Computed values

Formula	System	Theory	Distance between the Cu and N atoms of the bond being broken [Å]	Bond order (Mayer) of the Cu–N bond undergoing cleavage	Distance between the H and N atoms of the bond being broken [Å]	Bond order (Mayer) of the H–N bond undergoing cleavage	Incipient Cu–N bond distance [Å]	Mayer's bond order for the nascent copper-nitrogen bond
transition state of the gas-phase protolysis Cu(iPr-amd) + (CH3)2NNH2 → Cu(CH3N(CH3)NH) + HiPr-amd	singlet path; HiPr-amd: N,N'-diisopropylacetamidine, iPr-amd: N,N'-diisopropylacetamidinate	ωB97X-D3(BJ)	1.92	0.60	1.32	0.56	1.94	0.68